Bi1 O5 Tc1 (space group P-1); hybrid DFT (HSE06); calculated band gap: 2.69 eV
pyrochlore Y2Ti2O7; DD-r2SCANH with spin-orbit coupling; calculated band gap: 4.96 eV
ilmenite-type CaPbO3 (space group R-3); hybrid DFT (HSE06); calculated band gap: 2.83 eV
B7 Ba3 H1 O24 Si5 (space group P1); hybrid DFT (HSE06); calculated band gap: 6.24 eV
Y18HfMo5O36 (space group P-3); r2SCAN+U; calculated band gap: 1.42 eV
Bi2 O1 Se2 (space group P4/nmm); r2SCAN+D4; calculated band gap: 0.98 eV
Er6PtCl10 (space group P-1), start: r²SCAN; GW (G0W0 from r2SCAN) (remark: 4f levels left out); calculated band gap: 1.60 eV
Mg7 O40 Pb1 Pd1 Sn15 (space group Pm); hybrid DFT (HSE06); calculated band gap: 1.80 eV